DFT results

DD-r2SCANH with spin-orbit coupling run on Rb2Sn2O3 (R-3m) finished: calculated E_g = 2.27 eV
DD-r2SCANH with spin-orbit coupling run on Cs2WO4 (Pnma) finished: calculated E_g = 8.52 eV
r2SCAN run on Li2CaGeO4 (I-42m) finished: calculated E_g = 5.09 eV
r2SCAN run on BaNiGa3 (I4mm) finished: calculated E_g = 0.00 eV
GW (G₀W₀@r2SCAN) run on Sr2SeCl2 (P-3m1) finished: calculated E_g = 5.72 eV
r2SCAN+rVV10 run on Ba3ScPo2Se3 (P63/mcm) finished: calculated E_g = 0.00 eV
HSE06 run on MoS3 (P21/m) finished: calculated E_g = 1.12 eV
HSE06 run on CaBeZnAs2 (P2/m) finished: calculated E_g = 1.02 eV